Calculated properties

At the AM05 level, L12 Ni3Pt (Pm-3m, #221) shows a magnetization M of 0.6 μB/atom. Experimentally, it has a saturation moment per atom of 0.415 μB (Cu3Au type, 0 K, ordered state).
According to r²SCAN, a (001)-oriented surface of NiCr2Te4 (C2/m, #12) (d_slab = 17.9 Å) has a magnetization M of 1.0 μB/atom.
According to GGA-PBE, the (0001) surface of Fe2O3 (R-3c) (8.9 Å film) has a magnetization M of 1.2 μB/atom.
According to DFT-LDA, a sheet of VSnS4 (P2/m) (1 layer) has a magnetization M of 0.1 μB/atom.